First-principles data

At the r²SCAN level, trisilicon tetranitride [#176] (β-Si3N4-type structure, in tension along [2-1-13], other stresses relaxed) shows a lowest phonon frequency (of the zone-centre optical modes, negative if imaginary, at 19.2% tensile strain) of 4.87 THz. At the r²SCAN level, ruthenium monoaluminide [#221] (in shear on (112) along [11-1], other stresses relaxed) (remark: run without spin, though a magnetic state lies lower at the highest stress) shows a lowest phonon frequency (over a small supercell's wavevectors without the translations, negative if imaginary, at 14% shear strain) of 2.68 THz and a lowest phonon frequency (over a small supercell's wavevectors without the translations, negative if imaginary, at 17.5% shear strain) of 1.85 THz. According to r²SCAN, silicon(IV) oxide [#152] (α-quartz structure, in compression along [0001], other stresses relaxed) (remark: past the first instability in r2SCAN) has a lowest phonon frequency (over a small supercell's wavevectors without the translations, negative if imaginary, at 14% compressive strain) of -1.33 THz and a lowest phonon frequency (over a small supercell's wavevectors without the translations, negative if imaginary, at 16% compressive strain) of -1.76 THz. At the r²SCAN level, GaAs [F-43m] (in uniaxial strain normal to (100), lateral lattice held) shows a lowest phonon frequency (over a small supercell's wavevectors without the translations, negative if imaginary, at 27% tensile strain) of 1.85 THz. At the r²SCAN level, Ge [Fd-3m] (in uniaxial strain normal to (110), lateral lattice held) shows a lowest phonon frequency (over a small supercell's wavevectors without the translations, negative if imaginary, at 21% tensile strain) of 2.00 THz. According to r²SCAN, molybdenum [#229] (in tension along [211], other stresses relaxed) has a lowest phonon frequency (over a small supercell's wavevectors without the translations, negative if imaginary, at 17.5% tensile strain) of 2.62 THz. At the r²SCAN level, cobalt disilicide [#225] (fluorite-type structure, in tension along [210], other stresses relaxed) (remark: past the first instability in r2SCAN) shows a lowest phonon frequency (over a small supercell's wavevectors without the translations, negative if imaginary, at 12.5% tensile strain) of -1.29 THz, a lowest phonon frequency (over a small supercell's wavevectors without the translations, negative if imaginary, at 20% tensile strain) of -2.24 THz and a lowest phonon frequency (over a small supercell's wavevectors without the translations, negative if imaginary, at 30% tensile strain) of -3.41 THz. According to r²SCAN, titanium(III) nitride [#225] (in compression along [111], other stresses relaxed) has a lowest phonon frequency (over a small supercell's wavevectors without the translations, negative if imaginary, at 18% compressive strain) of 3.22 THz. According to r²SCAN, aluminium nitride [#186] (wurtzite structure, in shear on (10-10) along [0001], other stresses relaxed) (remark: past the first instability in r2SCAN) has a lowest phonon frequency (over a small supercell's wavevectors without the translations, negative if imaginary, at 28% shear strain) of 2.57 THz. According to r²SCAN, carbon [#227] (in compression along [100], other stresses relaxed) has a lowest phonon frequency (over a small supercell's wavevectors without the translations, negative if imaginary, at 24% compressive strain) of 17.15 THz. According to r²SCAN, lithium metatantalate [#161] (LiNbO3-type structure, in shear on (11-20) along [1-100], other stresses relaxed) has a lowest phonon frequency (of the zone-centre optical modes, negative if imaginary, at 10.5% shear strain) of 4.22 THz and a lowest phonon frequency (of the zone-centre optical modes, negative if imaginary, at 14% shear strain) of 3.61 THz. At the r²SCAN level, ruthenium monosilicide [#221] (in tension along [100], other stresses relaxed) (remark: past the first instability in r2SCAN) shows a lowest phonon frequency (over a small supercell's wavevectors without the translations, negative if imaginary, at 8.8% tensile strain) of -1.00 THz and a lowest phonon frequency (over a small supercell's wavevectors without the translations, negative if imaginary, at 10% tensile strain) of -2.49 THz. According to r²SCAN, aluminium arsenide [#216] (in shear on (111) along [1-10], other stresses relaxed) has a lowest phonon frequency (over a small supercell's wavevectors without the translations, negative if imaginary, at 31.5% shear strain) of 2.11 THz. According to r²SCAN, BN [F-43m] (in shear on (111) along [1-10], other stresses relaxed) has a lowest phonon frequency (over a small supercell's wavevectors without the translations, negative if imaginary, at 28% shear strain) of 13.65 THz. At the r²SCAN level, elemental ruthenium [#194] (in biaxial tension in (0001), equal strains in the plane, free along its normal) shows a lowest phonon frequency (over a small supercell's wavevectors without the translations, negative if imaginary, at 10% biaxial strain) of 1.62 THz. At the r²SCAN level, iridium [#225] (in biaxial tension in (100), equal strains in the plane, free along its normal) shows a lowest phonon frequency (over a small supercell's wavevectors without the translations, negative if imaginary, at 6% biaxial strain) of 0.27 THz. According to r²SCAN, moly disilicide [#139] (C11b structure, in compression along [110], other stresses relaxed) (remark: past the first instability in r2SCAN) has a lowest phonon frequency (over a small supercell's wavevectors without the translations, negative if imaginary, at 16% compressive strain) of -3.34 THz. According to r²SCAN, nickel monoaluminide [#221] (in biaxial tension in (111), equal strains in the plane, free along its normal) has a lowest phonon frequency (over a small supercell's wavevectors without the translations, negative if imaginary, at 6% biaxial strain) of 1.71 THz and a lowest phonon frequency (over a small supercell's wavevectors without the translations, negative if imaginary, at 8% biaxial strain) of 0.43 THz. At the r²SCAN level, carborundum [#186] (4H polytype, in shear on (11-22) along [11-2-3], other stresses relaxed) shows a lowest phonon frequency (over a small supercell's wavevectors without the translations, negative if imaginary, at 29.8% shear strain) of 3.97 THz. According to r²SCAN, hafnium(IV) oxide [#14] (baddeleyite structure, axes a < b < c, β = 100°, in uniaxial strain normal to (010), lateral lattice held) has a lowest phonon frequency (over a small supercell's wavevectors without the translations, negative if imaginary, at 7.5% tensile strain) of 2.41 THz. At the r²SCAN level, Ta [Im-3m] (under a constant hydrostatic pressure of 8 GPa, in tension along [100], other stresses relaxed, stress and strain counted from the hydrostatic state) shows a lowest phonon frequency (over a small supercell's wavevectors without the translations, negative if imaginary, at 15% tensile strain) of 1.27 THz. At the r²SCAN level, wolfram [#229] (in shear on (123) along [11-1], other stresses relaxed) shows a lowest phonon frequency (over a small supercell's wavevectors without the translations, negative if imaginary, at 21% shear strain) of 2.32 THz. At the r²SCAN level, copper [#225] (in uniaxial strain normal to (100), lateral lattice held) shows a lowest phonon frequency (over a small supercell's wavevectors without the translations, negative if imaginary, at 12% tensile strain) of 2.06 THz and a lowest phonon frequency (over a small supercell's wavevectors without the translations, negative if imaginary, at 15% tensile strain) of 1.70 THz. At the r²SCAN level, indium monophosphide [#216] (under a constant hydrostatic tension of 2 GPa, in shear on (111) along [11-2], other stresses relaxed, stress and strain counted from the hydrostatic state) shows a lowest phonon frequency (over a small supercell's wavevectors without the translations, negative if imaginary, at 35% shear strain) of 1.17 THz.